{"compound": "VMn2O4", "space_group": "C2/m", "method": "PBEsol+U", "remark": "not the ground state", "net magnetic moment μ [μ_B/atom]": 1.57}
{"compound": "Hg2Zn3S2Te3", "space_group": "R3m", "method": "DFT-PBEsol", "volume [Å³ per atom]": 26.8}
{"compound": "SiSSe", "space_group": "Cmmm", "system": "P = 2 GPa", "method": "rev-vdW-DF2", "volume [Å³ per atom]": 22.4}
{"compound": "LaNa2KI6", "space_group": "R3", "system": "(0001) in-plane biaxial strain of +1.5%", "method": "DFT-PBEsol", "strain energy Es [meV per atom]": 0.943, "mean in-plane normal stress in the tension-positive convention [GPa]": 0.238}
{"compound": "Al2In3AsSb4", "space_group": "R3m", "method": "DFT-PBEsol", "softest optical mode frequency at q = 0 (negative if unstable) [cm⁻¹]": 27.44}
{"compound": "MoZr2HfN4", "space_group": "Pmmm", "method": "SevenNet-l3i5 (machine-learned potential)", "B0 [GPa]": 277}
{"compound": "Sn4CuPd2", "space_group": "R-3m", "system": "P = 4 GPa", "method": "DFT-HSE06", "softest optical mode frequency at q = 0 (negative if unstable) [cm⁻¹]": 57.78}
{"compound": "WZ indium monophosphide", "measured": "InP (F-43m): electronic permittivity 9.61 (300 K), refractive index 3.45 (at 918 nm)", "method": "DFT-PBEsol", "remark": "doubtful", "direction-averaged optical dielectric constant": 11.62, "isotropically averaged refractive index n(λ → ∞)": 3.408}
{"compound": "PdSr3Ba2", "space_group": "Immm", "system": "(001) in-plane biaxial strain of -0.8%", "method": "AM05", "electronic density of states near the Fermi level (within about 0.2 eV) [states/eV per atom]": 0.972}
{"compound": "Cu7Te", "space_group": "Fm-3m", "system": "cell parameters taken from Pd7Te", "method": "DFT-r2SCAN", "electronic density of states near the Fermi level (within about 0.2 eV) [states/eV per atom]": 0.371}
{"compound": "AlPdZrMg", "space_group": "F-43m", "system": "cell parameters taken from MgZrPdZn", "method": "DFT-HSE06", "calculated band gap [eV]": 0.00}
{"compound": "SnCd3S4", "space_group": "I-42m", "method": "mBEEF", "calculated lowest direct band-gap energy E_dir [eV]": 2.161}
{"compound": "Zn4MgS3Se2", "space_group": "R3m", "system": "+1.2% axial strain in the [1-100] direction", "method": "DFT-r2SCAN", "volume [Å³ per atom]": 21.5}
{"compound": "Cu4Ra2AsP3", "space_group": "Amm2", "method": "DFT-r2SCAN", "ρ [g/cm³]": 7.022, "⟨dNN⟩ [angstrom]": 2.566, "lattice parameter a [angstrom]": 5.751, "lattice constant b [angstrom]": 5.761, "length of lattice vector c [angstrom]": 12.48, "average distance from the Cu site to its 8 nearest neighbors [angstrom]": 2.624}
{"compound": "Co3PtN", "space_group": "Pm-3m", "method": "DFT (LDA)", "electronic density of states near the Fermi level (within about 0.2 eV) [states/eV per atom]": 1.056, "near-EF spin polarization [%]": -68.83, "maximum local spin moment [μ_B]": 1.473}
{"compound": "K2O (dipotassium monoxide)", "space_group": "Pnma", "method": "DD-r2SCANH+SOC", "calculated lowest direct band-gap energy E_dir [eV]": 5.360}